Na2NdSmS4 (space group P2/m) was studied in r2SCAN meta-GGA, where its conduction-band effective mass equals 0.58 m0.

orthorhombic SrCoZr2N4 (space group Cmcm, orthorhombic) was studied in r2SCAN meta-GGA, where its bulk modulus B_0 equals 171 GPa.

rhombohedral Sr2CaCu9 (space group R-3m, rhombohedral) was studied in r2SCAN meta-GGA, where its ρλ along the worst axis equals 17.3 ×10⁻¹⁶ Ω m².

Within r2SCAN meta-GGA, tetragonal LaYIr4Si4 (space group P4/mmm, tetragonal) is found to have a volume of 17.0 Å3/atom.